DFT results

With r2SCAN, we obtain for K4MnO4 (No. 2) a density of 2.80 g/cm³, an energy above competing phases of -13 meV/atom and a cohesive energy of 3.72 eV/atom. With r2SCAN, we obtain for CoAl2 (No. 227) a density of 4.79 g/cm³, an energy above competing phases of 45 meV/atom, a cohesive energy of 4.36 eV/atom and a states at Fermi level of 0.50 per eV per atom. Calculations on CBTSe (No. 40) with r2SCAN yield a density of 5.43 g/cm³, an energy above competing phases of -1 meV/atom and a cohesive energy of 3.78 eV/atom. Experiment gives it a density of 5.555 g/cm³ (orthorhombic, X-ray density). Calculations on Pd4P (No. 6) with r2SCAN yield a density of 10.23 g/cm³, an energy above competing phases of 18 meV/atom, a cohesive energy of 4.37 eV/atom and a states at Fermi level of 0.35 per eV per atom. Experiment gives Pd4P (amorphous) a density of 10.22 g/cm³. With r2SCAN, we obtain for Mn3FeRh2As3 (No. 38) a density of 8.11 g/cm³, an energy above competing phases of 23 meV/atom, a cohesive energy of 4.18 eV/atom and a states at Fermi level of 0.45 per eV per atom. With r2SCAN, we obtain for ZnIn2SnP4 (No. 82) a density of 4.62 g/cm³ and a cohesive energy of 3.21 eV/atom. With r2SCAN, we obtain for Ag3SnP7 (No. 11) a density of 4.96 g/cm³, an energy above competing phases of -16 meV/atom and a cohesive energy of 3.32 eV/atom. With r2SCAN, we obtain for Co5Al4Si (No. 123) a density of 6.42 g/cm³, an energy above competing phases of 15 meV/atom, a cohesive energy of 4.79 eV/atom and a states at Fermi level of 0.31 per eV per atom.